Calculated properties

r2SCAN on HSE06 geometries predicts that a Hf–vacancy defect pair (Hf_Al–V_Al) in α-Al₂O₃ (charge +2, spin 2, about C1 symmetry, nucleus: O with 3 Al at 1.88 to 1.97 Å, with the most spin) (remark: the ground state is unsure) has a quadrupole coupling eQVzz/h of ¹⁷O of -12.0 MHz and a net spin on the atom (in its Voronoi cell) of 0.753 electrons. optB86b-vdW on r2SCAN geometries predicts that Cr diffusion via vacancies in HfN in Fm3̄m (substitutional on the Hf site, paired with V_Hf) (remark: not checked against measurements; activation energies built on it missed their lab check) has a migration barrier (in all three dimensions) of 3.46 eV and a top of the highest hop in which the guest moves (above the lowest guest-vacancy pair) of 1.94 eV. GGA-PBEsol gives the band of the antisymmetric deformation of CH3 bonded to Al (2 modes per cell) at the reacting site after the step AlMe2* → AlMe* + Me* (earlier: AlMe3 monomer dissociates at its bond to Me) on bare a-InGaZnO₄ (amorphous InGaZnO₄) surface (in-plane cell area of 1.2 nm²) (remark: not checked against measurements; one small patch, and a learned potential made the glass; the product may have lower forms) an infrared intensity (per cell, field normal to the surface) of 2.4 km/mol. rev-vdW-DF2//r2SCAN+rVV10 predicts that the ligand transfer F* + Ga(CH3)3 → CH3* + GaF(CH3)2, which hands CH3 to a top Zr atom (originally bonded to 6 F) on (100) surface of β-ZrF₄ (surface area of 1.54 nm² per cell) (remark: not checked against measurements) has an energy of the most strongly bound state found (relative to the separated reactants) of -0.75 eV and a reaction energy (from the most strongly bound state found to the separated products) of 1.78 eV. HSE predicts that Ni on the Mg site in ordered Mg₀.₅Zn₀.₅Se in P4̄m2 (atomically ordered alloy) (remark: less sure for a partly filled d or f shell; a charge may not be stable; the host's gap may be too narrow; this method missed its lab check) has a transition level above valence band (+1/0) of 0.02 eV and a transition level below conduction band (+1/0) of 2.93 eV. DFT-LDA predicts that polar orthorhombic (Pca21) Hf0.5Zr0.5O2 with Sn on 6.25% of the cation sites ((111) film at +2% biaxial strain, one quasi-random Hf15Zr15Sn2O64 cell, uniform polarization reversal with the polar and spacer layers swapping roles) (remark: not checked against measurements; another path to the same state is lower) has a switching barrier of 87.6 meV per formula unit. BEEF-vdW on rev-vdW-DF2 geometries predicts that an ordered monolayer of the amine C18H39N (R-NH2 → RNH2*, R = octadecyl) on bare rutile SnO2(110) (2.33 molecules per nm², 1 per cell) (remark: not checked against measurements; sensitive to the slab's thickness) has a reaction energy per molecule (from the uncoated surface and the gas, negative if favourable) of -2.72 eV. B2GP-PLYP-D3(BJ)//ωB97X-D3(BJ) gives the gas-phase dissociative ionization e⁻ + Zr(OMe)4(OMe2) → Zr(OMe)3(OMe2)⁺ + OCH3 + 2 e⁻ (remark: not checked against measurements) a thermochemical threshold energy at 0 K of 9.02 eV.